First-principles data

| Crystal | Symmetry | System | Functional | Remark | Result |
|---|---|---|---|---|---|
| SrCa2Al | P4mm | (110) surface, 8.2 Å film | r²SCAN+rVV10 | - | calculated band gap 0.0 eV |
| ordered InSe$_{0.75}$S$_{0.25}$ | Pm | neutral In self-interstitial, 32 atoms per supercell, pure elements as reference | DFT-LDA | doubtful | formation energy E$_f$ 1.6 eV |
| NbCr | Pm-3m | (110) surface, 10.8 Å film | DFT-LDA | - | density of states within about 0.2 eV of the Fermi energy 1.139 states/eV per atom |
| Zr4TiC5 | I4/mmm | (110) surface, 9.2 Å film | DFT-LDA | doubtful: it includes the strain energy of another functional's geometry | specific surface energy 2.0 J m⁻² |
| Br$_5$InK$_4$ | I4/m | - | DFT-LDA | - | calculated band gap 2.9 eV |
| rock-salt magnesium selenide | Fm$\bar{3}$m | Si atom occupying a Se lattice site, 1/27 substitution | r2SCAN meta-GGA | doubtful | energy of substitution 5.3 eV |
| Ni$_3$Pt(10$\bar{1}$0) surface | R$\bar{3}$m | 4.5 Å thick film | r²SCAN+rVV10 | - | density of states within about 0.2 eV of the Fermi energy 0.869 states/eV per atom; spin polarisation of the electronic states near the Fermi level -60.70 %; highest spin moment of any atom 1.123 μ_B |
| chalcopyrite cadmium tin arsenide | - | O atom occupying an As lattice site, 25% O doping | DFT (PBEsol) | - | unit-cell parameter a 5.907 angstrom; unit-cell parameter c 11.34 angstrom; ⟨d$_{NN}$⟩ (dopant site, 4-fold coordination) 2.255 angstrom; per-atom volume change ΔV/V$_0$ -11.48 % |
| C$_4$MoNTi$_4$ | R$\bar{3}$m | W atom occupying a Mo lattice site, 1/4 substitution | r²SCAN+SOC | - | density of states within about 0.4 eV of the Fermi energy 0.318 states/eV per atom |
| FeLa$_2$LiO$_6$ | R$\bar{3}$ | neutral Li self-interstitial, calculated in a cell of 40 atoms | r²SCANh | not the ground state; doubtful | calculated largest energy gap near the Fermi level 1.164 eV |
| Bi$_4$Sc$_5$Sn | I4/m | Pb atom occupying a Bi lattice site, 1/12 substitution | TASK | - | density of states within about 0.4 eV of the Fermi energy 0.307 states/eV per atom |
| ordered In$_{0.25}$Al$_{0.75}$As$_{0.5}$Sb$_{0.5}$ | R3m | neutral vacancy on the Sb sublattice (site 2 of 2), 32 atoms per supercell, pure elements as reference | DFT-LDA | doubtful: it includes the strain energy of another functional's geometry | formation energy E$_f$ 3.6 eV |
| ScAgP2O7 | C2 | As substituting for P, 1 in 6 | HSE06 hybrid DFT | doubtful: it includes the strain energy of another functional's geometry | energy of substitution 3.9 eV |
| AlNb$_2$Ru$_4$Ti | R$\bar{3}$m | neutral C at an interstitial site, 32 atoms per supercell, pure elements as reference | HSE06 hybrid DFT | doubtful: it includes the strain energy of another functional's geometry | formation energy E$_f$ 0.2 eV |
| ordered ZnAl$_{0.5}$In$_{1.5}$SiN$_4$ | C2 | - | SG4 | doubtful | hole effective mass (harmonic mean over directions) 0.588 m_0 |
| ScFe4Si2 | P42/mnm | (001) surface, 7.4 Å film | HISS | - | magnetization M 1.6 μB per atom |
| NbAu5 | P2/m | - | HISS | - | density of states within about 0.4 eV of the Fermi energy 0.494 states/eV per atom |
| Au$_3$BiInSn | R3 | neutral H at an interstitial site, 24 atoms per supercell, pure elements as reference | DFT (PBEsol) | - | formation energy E$_f$ 0.6 eV |
| Hf3CuGa3 | C2/m | Ta substituting for Hf (9-fold site), 8.33% Ta | DFT-LDA | - | density of states within about 0.4 eV of the Fermi energy 0.568 states/eV per atom |
| InN$_6$Sc$_2$Y$_3$(010) surface | Cmmm | 21.3 Å thick film | HSEsol | - | ionization potential 4.0 eV |
| AsSi$_5$Y$_8$ | I$\bar{4}$ | neutral vacancy on the Y sublattice (site 2 of 2), calculated in a cell of 28 atoms | GAM | - | density of states within about 0.4 eV of the Fermi energy 0.499 states/eV per atom |
| Hf2O | - | (001) film, about 8 Å thick, with Ti for the outermost Hf | HSE06 hybrid DFT | - | calculated band gap 0.0 eV |
| AsCr$_2$(100) surface | P4/nmm | 7.0 Å thick film | DFT (PBEsol) | - | density of states within about 0.2 eV of the Fermi energy 0.892 states/eV per atom; spin polarisation of the electronic states near the Fermi level 10.13 %; highest spin moment of any atom 3.016 μ_B |
| Al1 Cl5 Y4 | P-1 | Al_{i}^× center, 30-atom cell | HSE06 hybrid DFT | - | density of states within about 0.4 eV of the Fermi energy 0.308 states/eV per atom |